Simulation summary

CdTi2Se4 (C2/m) | PBEsol+DMFT at 600 K with a fixed double counting, paramagnetic | DMFT gap in the paramagnetic phase: 0.0 eV | DMFT mass renormalization: 1.60 | DMFT electronic specific heat coefficient per formula unit: 32.6 mJ/(mol K²) | largest instantaneous local magnetic moment along one axis from DMFT: 1.58 Bohr magnetons | largest PM-state long-lived site magnetic moment along one axis calculated with DMFT: 0.53 Bohr magnetons
HgTe4Ti2 (Fd-3m), double counting: fixed, bands: pbesol, kelvin: 600 | PBEsol+DMFT at 600 K with a fixed double counting, paramagnetic | DMFT gap in the paramagnetic phase: 0.0 eV | DMFT mass renormalization: 1.84 | DMFT electronic specific heat coefficient per formula unit: 43.3 mJ/(mol K²) | largest PM-state long-lived site magnetic moment along one axis calculated with DMFT: 0.76 Bohr magnetons | largest instantaneous local magnetic moment along one axis from DMFT: 1.65 Bohr magnetons
Cu4Ni3Pd5 (P4/mmm), double counting: fixed, bands: r2scan, kelvin: 600 | r²SCAN+DMFT at 600 K with a fixed double counting, paramagnetic | DMFT gap in the paramagnetic phase: 0.0 eV
Fe3N4Ti (I-42m) | PBEsol+DMFT at 600 K with a fixed double counting, paramagnetic | DMFT gap in the paramagnetic phase: 0.0 eV | largest instantaneous local magnetic moment along one axis from DMFT: 2.76 Bohr magnetons | largest PM-state long-lived site magnetic moment along one axis calculated with DMFT: 2.25 Bohr magnetons